Calculations on HfN2Zr (space group P4/mmm) (at 9 GPa) with rSCAN yield a DOS within ~0.2 eV of E_F of 0.293 states/eV per atom and an average Fermi velocity of 10.55 10⁵ m/s. With r²SCAN, we obtain for GeHfO6Ta (space group Imm2) (at 15 GPa) a d_max from O to its first coordination shell of 2.505 Å and a volumetric strain of -5.564 %. Calculations on scheelite SrWO4 (space group I41/a) (+3.6% uniaxial strain along [001], other dimensions held) with PBEsol yield a directionally averaged hole effective mass (harmonic mean) of 2.500 m_e, an E(ε) − E(0) of 5.058 meV/atom and a uniaxial normal stress (compression negative) of 3.367 GPa. With PBEsol, we obtain for CdGe2O6Zn (space group R3) (keeping the CdZnHf2O6 lattice) (remark: doubtful) a directionally averaged hole effective mass (harmonic mean) of 2.036 m_e. With PBE, we obtain for Al2LaO6Ti (space group I-42m) an E_f of -2.9 eV per atom. With PBE, we obtain for La2LuO6Y (space group Pm) (under biaxial strain of +0.8% in the (100) plane) an electron effective mass of 1.41 m_e. With LDA+SOC, we obtain for Li2S (space group Fm-3m) (at 4 GPa) a calculated energy band gap of 3.0 eV. With r2SCAN0, we obtain for Bi2MnTe4 (space group R-3m) a total magnetic moment per atom of 0.7 μB/atom. With PET-OMat-S (machine-learned potential), we obtain for Mg3ZnS4 (space group C2/m) (+2.4% biaxial strain in the (010) plane) an E(ε) − E(0) of 9.079 meV/atom and a mean in-plane stress σ_∥ (positive = tensile) of 3.399 GPa. With PBEsol, we obtain for Al4Ni3 (space group Cm) a volume per atom of 13 A^3/atom. Calculations on tetragonal O3W (space group P4/nmm) with PBE0@PBE (remark: doubtful: the k-mesh, or the interpolation on it, may be too coarse) yield a calculated energy band gap of 2.8 eV. When O3W (P21/c) is measured, the band gap is 2.62 eV. Calculations on Ge5Si3Sn2 (space group C2) with PBE yield a calculated energy band gap of 0.5 eV.